First-principles data

When Ti₂Ni₂Cu intermetallic (P4/mbm, tetragonal) is calculated with DFT-r2SCAN, the mean interband ε2 from 800 to 2500 nm is 37.

We ran DFT-r2SCAN on NbCoRhGa intermetallic (F4̄3m, cubic) and found that its bulk over shear modulus is 2.79, its longitudinal sound speed is 5.70 km/s, its transverse sound speed is 2.81 km/s, its mean sound speed is 3.15 km/s, its Debye temperature is 388 K and its minimum lattice thermal conductivity is 1.1 W/(m K).